LDA on r²SCAN+rVV10 geometries gives an Ta-terminated TaN(111) / Hf<sub>0.5</sub>Zr<sub>0.5</sub>O<sub>2</sub> (001) (monoclinic, space group P21/c) / Ta-terminated TaN(111) capacitor with shorted electrodes (8 cation planes thick, ordered alloy, clamped to the polar phase's lattice, twofold axis a along the polar phase's long axis, rock-salt TaN strained to fit the film, abrupt single-domain model) (remark: not checked against measurements; a band edge may be pinned at the Fermi level) an abs(E<sub>z</sub>) in the film of 0.0 MV/cm. HSE06-D3(BJ)//r²SCAN+rVV10 predicts that the reaction I* + H* → HI(g) (recombinative desorption) at two neighbouring top atoms (Si-I and Ge-H) on otherwise H-covered Si(111) (1.15 nm² cell) (remark: r2SCAN+rVV10 missed its lab check on barriers; no saddle was found) has an activation barrier of 3.18 eV. PBEsol on r²SCAN+rVV10 geometries predicts that a free-standing ZrO<sub>2</sub> slab (parent phase: antipolar orthorhombic Pbca, orientation: (010), cation layers: 4) (Miller indices referred to a 10.1 × 5.3 × 5.1 Å cell, clean surface) (remark: not checked against measurements; it may have no barrier to the lower form; only metastable) has an E<sub>surf</sub> (mean of both faces) of 1.54 J/m², an energy with respect to the bulk monoclinic (P21/c) phase of 656.6 meV per cation and a magnitude of the vacuum potential step across the slab of 0.00 eV. RPBE ΔSCF on r²SCAN+rVV10 geometries gives an N atom (in NH; bonded to H, and to 3 Al of the surface) of the adsorbed product of the step NH2* → NH* + H* (earlier: NH2 is adsorbed alone) on clean Al(111) (at a coverage of 0.91/nm²) (remark: not checked against measurements; the product may have lower forms) a shift in N 1s core ionisation energy (binding energy plus adsorbate-free surface work function) relative to nitrogen attached to 3 H in NH<sub>3</sub> gas of -4.08 eV. HSE predicts that Mg-site Ti (TiMg) in magnesium monoxide (charge +1, spin 1/2, about D4h symmetry, nucleus: Mg with 6 O at 2.08 to 2.13 Å, 3.0 Å from the atom with the most spin, mean of 4 alike) has a ²⁵Mg NQCC of -0.85 MHz and a Voronoi spin population of the atom of 0.002 electrons. r²SCAN+rVV10 gives an O vacancy near the interface of amorphous HfO<sub>2</sub> on monolayer MoS<sub>2</sub> (6.1 Å into the amorphous HfO2 from interface 1, total charge +2, reaction: H in the O vacancy + H on a nearby anion → the vacancy + H2) (remark: one path at one site in one model; the reactants have a lower arrangement; the products have a lower arrangement; only H's modes are counted; not checked against measurements) a ZPE(TS) − ZPE(initial state), H isotope of -0.084 eV, a ZPE correction to E<sub>a</sub>,fwd with D in place of H of -0.060 eV, a ΔZPE‡_rev (H) of -0.037 eV, a ΔZPE of the reverse barrier with deuterium of -0.026 eV, a ZPE correction to the reaction energy (H) of -0.047 eV and a ΔZPE of reaction for D of -0.034 eV. r²SCAN on r²SCAN+rVV10 geometries predicts that one N2 molecule in amorphous SiOₓ with x = 1.75 (modelled as Si40O70) (at one cell's bottleneck, in a ring of 8 Si and 8 O atoms, centred 2.34 Å from the nearest atom of the undisturbed glass, closest contact N to O 2.64 Å) (remark: not checked against measurements; the glass is a bond-switching model) has a gas permeation barrier, taken as the maximum insertion energy along the easiest path through the glass with respect to the free gas of 0.53 eV and a bottleneck energy of the easiest diffusion path through the glass, relative to the most stable site of 0.63 eV. rev-vdW-DF2//r²SCAN+rVV10 gives the reaction 1/2 O2(g) → O(surface) on initially unpassivated GaAs(110) with oxygen adsorbed to an areal density of 8.9 atoms/nm² (simulation cell with a 1.35 nm² cross-section parallel to the surface) (remark: r2SCAN+rVV10 missed its lab check on metals; a rebuilt layer, which a real surface needn't reach) a mean reaction energy between zero coverage and this coverage of -2.48 eV and an avg. reaction energy, initial coverage 4.4 nm⁻², final coverage as stated of -2.46 eV. LDA predicts that Gd:HfO<sub>2</sub> in the antipolar Pbca phase, 12.5 cation% Gd, with compensating V_O on 3.12% of O sites (Hf<sub>28</sub>Gd<sub>4</sub>O<sub>62</sub> SQS supercell, one configuration, matched to the polar phase's (111) plane at +2% biaxial strain, own lowest-energy orientation) (remark: not checked against measurements) has an energy referenced to the polar Pca21 film of -10.3 meV per formula unit. r²SCAN predicts that a Zn atom (bonded to 5 O; to 4 O without the defect; 2.55 Å from the defect) at an O vacancy (charge 0; the missing O was bonded to 2 In and 2 Zn; nearest metals In at 1.8 Å, Zn at 1.8 Å, Zn at 2.5 Å, In at 2.7 Å and Zn at 3.1 Å) in amorphous In-Zn mixed oxide with a molar In-to-Zn ratio of 1:2 (remark: not checked against measurements; a learned potential made the glass; with the core hole its sign may differ) has a Zn 1s binding energy shift in the initial-state approximation, relative to the Zn mean in the pristine film of 0.09 eV and a defect-induced initial-state shift in the Zn 1s binding energy of the same atom of 0.31 eV. LAK on r²SCAN geometries gives a Zn atom (bonded to 4 O; 3.31 Å from the defect) at interstitial H (charge +1; as a hydroxyl; nearest metals Ga at 2.5 Å, Zn at 2.6 Å, Ga at 2.7 Å, In at 2.7 Å and In at 2.8 Å) in amorphous InGaZnO_x (In/Ga/Zn molar ratio 1/1/2) (remark: such values missed their lab check; a learned potential made the glass; includes a lasting rearrangement of the glass; the sign means little, as η is near 1) a nuclear quadrupole coupling constant C_Q of ⁶⁷Zn of 21.4 MHz. harmonic transition-state theory on RPBE//rev-vdW-DF2 gives CH<sub>3</sub>CH<sub>2</sub>CH<sub>3</sub>* → CH<sub>3</sub>CH<sub>2</sub>CH<sub>2</sub>* + H* on Rh(100) a log10 of the backward rate constant in site⁻¹ s⁻¹ at 300 °C and unit coverages of 8.7 and a log₁₀ of the surface reaction probability per collision from the gas phase at 300 °C of -10.7. r²SCAN with HSE06 band edges predicts that Nb-site Au (AuNb) in zeta-diniobium pentoxide (remark: such peaks were too low in GaN) has a free-to-bound emission peak (radiative hole capture, initial q = -2) of 1.37 eV. LAK on r²SCAN geometries gives an O atom (bonded to 4 Zn at 1.92 to 2.18 Å) in amorphous In-Zn mixed oxide with a molar In-to-Zn ratio of 1:5 (defect-free quenched configuration #5) (remark: such values missed their lab check; a learned potential made the glass) a ¹⁷O quadrupole coupling C_Q (eQV_zz/h) of 4.77 MHz. r²SCAN+rVV10 predicts that Sc- and F-doped o-Hf<sub>0.5</sub>Zr<sub>0.5</sub>O<sub>2</sub> (Pca2₁), Sc on 3.12% of cation sites and F on 1.56% of anion sites (fully relaxed, single Zr<sub>16</sub>Hf<sub>15</sub>ScO<sub>63</sub>F SQS) (remark: not checked against measurements) has an arithmetic mean of the Voigt and Reuss bulk moduli of 219 GPa and a modulus of rigidity (Hill average) of 114 GPa. LAK on r²SCAN geometries predicts that P63mc GaN containing 1.2×10²¹ cm⁻³ of Cl_N substitutional defects (2.78% of N sites) (periodically repeated neutral dopants, lattice constants fixed at the undoped r2SCAN values, no SOC) (remark: the same calculation in HSE06 missed its lab check) has a calculated shift in bandgap energy from the undoped to the doped crystal (host-like band edges) of -0.062 eV. r²SCAN-D4//ωB97X-D3(BJ) gives the gas-phase ion-pair formation e⁻ + Cr(CO)5(NCMe) → Cr(CO)4(NCMe)⁻ (rearranged) + CO⁺ + e⁻ (NCMe: acetonitrile) (remark: not checked against measurements) a thermochemical reaction threshold ΔE(0 K) of 13.97 eV. RPBE//rev-vdW-DF2 predicts that CH<sub>3</sub>N(C)CH<sub>2</sub>CN(CH)CH<sub>3</sub>(ads) → CH<sub>3</sub>N(C)CH<sub>2</sub>CNCH<sub>3</sub>(ads) + CH(ads) on Co(0001) (remark: not checked against measurements) has a reaction energy with each species adsorbed separately of -0.94 eV. harmonic transition-state theory on r²SCAN+rVV10//rev-vdW-DF2 predicts that CH<sub>3</sub>CH<sub>2</sub>OH* + F* → CH<sub>3</sub>CH<sub>2</sub>O* + HF* on Pt(111) (remark: the same calculation in rev-vdW-DF2 missed its lab check on barriers) has a log10 of the backward rate constant in site⁻¹ s⁻¹ at 300 °C and unit coverages of 10.6. HSE06 on r²SCAN geometries predicts that an O atom (bonded to 4 In; 2.99 Å from the defect) at an O vacancy holding one H (charge +1; as H on metal; the missing O was bonded to 4 In and 1 Zn; nearest metals Zn at 2.1 Å, In at 2.3 Å, In at 2.3 Å, In at 2.5 Å and In at 2.7 Å) in amorphous In-Zn mixed oxide with a molar In-to-Zn ratio of 2:1 (remark: such values missed their lab check; a learned potential made the glass) has a ¹⁷O quadrupole coupling C_Q (eQV_zz/h) of 2.62 MHz. r²SCAN with HSE06 band edges predicts that O-site Se (SeO) in paratellurite (tellurium(IV) oxide) (remark: the host's gap may be too narrow; the carriers probably lie mostly on the host's atoms) has an E(0/2-) - E<sub>VBM</sub> of 3.27 eV and an E<sub>CBM</sub> - E(0/2-) of 0.89 eV. r²SCAN ΔSCF on r²SCAN+rVV10 geometries gives a C atom (in C4H12NSi; bonded to 2 H, N and C; one of 2 alike) of the adsorbed product of the step O-H* + SiH2(NEt2)2 → O-SiH2(NEt2)* + HNEt2 on hydroxylated (-111) face of monoclinic-phase HfO<sub>2</sub> bearing 2.3 terminal and 2.3 bridging OH groups per square nanometer (at a coverage of 0.76/nm²) (remark: not checked against measurements; the product may have lower forms) a C 1s BE shift vs. the C bonded to C, N and 2 H in bis(diethylamino)silane vapour of -0.74 eV, an initial-state part of the C 1s shift (relative to C bonded to 2 H, N and C in gaseous SiH2(NEt2)2) of 0.46 eV and a final-state (screening) part of the C 1s shift (relative to C bonded to 2 H, N and C in gaseous SiH2(NEt2)2) of -1.20 eV. LAK with a full core hole on r²SCAN geometries predicts that an O atom (of a hydroxyl; neighbours Zn at 2.05 Å (which has 4 O), In at 2.12 Å (5 O); H at 0.967 Å; 0.97 Å from the defect) at interstitial H (charge +1; as a hydroxyl; nearest metals In at 2.5 Å, Zn at 2.6 Å, Zn at 2.8 Å, Ga at 2.9 Å and Zn at 3.2 Å) in a-InGaZnO<sub>4</sub> at a low density of 5.53 g/cm³ (remark: such values missed their lab check; a learned potential made the glass) has an O K-edge onset energy relative to that of the same atom in the defect-free cell of 2.20 eV and a change in oxygen K-edge X-ray absorption centroid energy from that of the same atom without the defect of 0.75 eV. harmonic transition-state theory on optB88-vdW//rev-vdW-DF2 gives the reaction Mo(CH2CHCH2)Cp(CO)2* → Mo(CH2CHCH2)Cp(CO)* + CO* on Mo(321) precovered with 10.8 H per nm² (1.67 nm² of surface per periodic cell) (remark: the same calculation in rev-vdW-DF2 missed its lab check on clean surfaces' barriers; an adsorbate's ring lies on the surface, and has nearly left its metal; the saddle has no imaginary mode on a rigid slab; may be too fast, as any rise to the separated fragments isn't counted) a log10 k<sub>f</sub>(200 °C) in s⁻¹ of 11.8, a log10 k<sub>f</sub>(300 °C) in s⁻¹ of 12.2 and a log10 k<sub>f</sub>(400 °C) in s⁻¹ of 12.4. LC-ωPBE-D3(BJ)/SMD//B3LYP-D4 gives H<sub>3</sub>PO<sub>4</sub>-mediated Si–N bond cleavage in the SiF<sub>3</sub>-NHSiF<sub>3</sub> cluster model of SiN_x in water (microsolvated by 3 extra waters, 1 mol/L etchant, associative route) (remark: this method missed its lab check; ωB97M-V's Si-N barriers are far below those from measured etch rates) an activation free energy at 25 °C (largest rise from the reactants or any earlier minimum) of 41.0 kJ mol⁻¹ and a log₁₀(k<sub>TST</sub>/s⁻¹) per bond (25 °C, [etchant] = 1 M) of 5.6. r²SCAN predicts that interstitial H neighboring As-site C (H<sub>i</sub>–C<sub>As</sub>) in aluminium arsenide (charge -2, C2v symmetry, local vibrational mode: the 5th highest of 14) has a Δω<sub>harm</sub> (¹²C→¹³C at defect C) of -20.6 cm^-1. rev-vdW-DF2//r²SCAN+rVV10 predicts that the etch step (*O)2Si(OH)2 + H2O(g) → (*O)Si(OH)3 + *OH (H2O breaking the Si-O back bond; once the site has reacted with 1 H2O) on α-quartz SiO2(10-10) with 7.6 vicinal silanols per nm² (1.31 nm² cell) (remark: not checked against measurements) has an adsorption energy of the pre-reaction complex (negative if exothermic) of -0.63 eV, a relative energy of the product (separated reactants = 0) of 0.06 eV and an E(product) − E(separated reactants) at the best site found of -0.31 eV. r²SCAN+rVV10//rev-vdW-DF2 predicts that AlI3 adsorbed on Al/Ir-terminated IrAl(110) precovered with 15.6 Ir per nm² (1.02 nm² cell) (remark: the same calculation in rev-vdW-DF2 missed its lab check on clean surfaces; a bond is so stretched that an adsorbate may be little more than its pieces; an adsorbed state may be short-lived; it may split as it lands) has a surface binding energy of the adsorbate, E<sub>b</sub> (negative if bound) of -4.19 eV. r²SCAN+rVV10 with HSE06 band edges gives Hf-site C (CHf) in 1T-hafnium(IV) sulfide (P-3m1) a 0–0 transition energy for hole capture starting from charge state -2 of 1.51 eV, a lattice relaxation energy for hole capture by the -2 charge state of 0.80 eV, an avg. phonon energy (h⁺ capture at q = -2) of 33 meV, a lower limit of the Huang-Rhys parameter for hole capture at q = -2 of 24.5, a classical barrier for nonradiative hole capture in charge state -2 of 0.16 eV and an emission linewidth at 300 K for hole capture by the -2 charge state of 0.51 eV. RPBE//rev-vdW-DF2 gives MoH2(cyclo[CCHCHCHCH])Cp adsorbed on Mo/Si-terminated tetragonal MoSi2(110) (remark: the same calculation in rev-vdW-DF2 missed its lab check; an adsorbate's ring lies on the surface, and has nearly left its metal) a formation energy referenced to solid Mo and gas-phase CH<sub>4</sub> and H<sub>2</sub> of 11.75 eV. HSE06 on r²SCAN geometries predicts that the O atom (of those within 4 Å) whose 1s level changes most at interstitial H (charge -1) in amorphous Ga-Zn mixed oxide with a molar Ga-to-Zn ratio of 1:1 (remark: such values missed their lab check; a learned potential made the glass; some sites aren't minima in HSE06; some sites include a lasting rearrangement of the glass; most sites probably have a lower form) has an average absolute ¹⁷O quadrupole coupling constant C_Q for the 8 sites where O is bonded to 1 Ga and 2 Zn of 4.40 MHz and an average absolute ¹⁷O quadrupole coupling constant C_Q for the 6 sites where O is bonded to 1 Ga and 3 Zn of 3.43 MHz. TASK predicts that an O vacancy near the interface of amorphous La2O3 on amorphous SiO2 (5.8 Å into the amorphous SiO2 from interface 2, at a site bonded to 2 Si) (remark: one site in one model; shallow levels aren't counted; includes a wider rearrangement of the stack) has a thermodynamically stable charge state with E<sub>F</sub> at the valence band maximum of amorphous La<sub>2</sub>O<sub>3</sub> of 2 e and a stable charge state with the Fermi level at the conduction band minimum of a-La<sub>2</sub>O<sub>3</sub> of 0.00 e.